Simulation summary

GaAs (F-43m) with Zn on 1.56% of the Ga sites (3.4×10²⁰ cm⁻³) (periodic array of neutral dopants, at the undoped r2SCAN lattice, no spin-orbit coupling) was studied in DFT (r2SCAN) (remark: not checked against measurements), where its shift of the valence band edge on doping (aligned at the host's cores) equals 0.048 eV, its spectral weight kept by the valence band edge equals 97 %, its share of the valence band edge on Zn equals 1.3 %, its shift of the conduction band edge on doping (aligned at the host's cores) equals 0.031 eV, its spectral weight kept by the conduction band edge equals 99 % and its share of the conduction band edge on Zn equals 0.3 %.

The reaction Mo(cht)(CO)3 → Mo(cht)(CO)2* + CO* (Mo(cht)(CO)3 = tricarbonyl(cycloheptatriene)molybdenum) at a full inhibitor layer of pyridine (bound by pyridine → C5H4N* + ½ H2; 4.6 per nm²) on Mo(110) (clean surface) (1.54 nm² of surface per supercell) was studied in rev-vdW-DF2//r2SCAN+rVV10 (remark: not checked against measurements; a spectator ligand has slipped on or left its metal; the inhibitors move aside, over an unknown barrier), where its reaction energy (from the separated reactants to the adsorbed products) equals -0.49 eV.

Within HSE06-D3(BJ)//r2SCAN+rVV10 with a CCSD(T) cluster correction, the etch step (*O)3SiCl + HF(g) + HF(g) → (*O)3SiF + HCl(g) + HF(g) (HF replacing Cl, with a second HF as the proton's relay) on α-cristobalite SiO2(101) with 4.9 Cl per nm² (1.63 nm² cell) (remark: not checked against measurements) is found to have a co-adsorption energy of both molecules before reaction (negative if bound) of -0.43 eV, a reaction energy (from the separated reactants to the separated products) of -0.53 eV, a reaction energy (from the separated reactants to the adsorbed products, before desorption) of -0.96 eV and a desorption energy of both gaseous products of 0.43 eV.

Within RPBE + dilute-defect thermodynamics with r2SCAN vibrations, Lu on Al's site paired with interstitial Al in Al2Lu (Fd-3m) (lowest such form found) (remark: not checked against measurements) is found to have a log10 of the equilibrium concentration per lattice site at 400 °C (stoichiometric crystal) of -29.6, a log10 of the equilibrium concentration per lattice site at 400 °C (0.2 at.% excess Al) of -34.3 and a log10 of the equilibrium concentration per lattice site at 400 °C (0.2 at.% excess Lu) of -24.9.